Simulation summary

Formula; System; Method; Remark; E_ads before reaction (negative = bound) [eV]; Reaction energy ΔE_r from the isolated reactants to the product [eV]
β-Si3N4(0001) surface with 6.0 NH2 and 6.0 NH groups per nm²; etch step (*N)2(*NH)Si(NH2) + H2O(g) → (*N)2Si(NH2)(OH)···*NH2 (H2O adding across the Si-N back bond (to *NH)), surface area of 1.50 nm² per cell; HSE06-D3(BJ)//r²SCAN+rVV10; not checked against measurements; -0.41; 1.00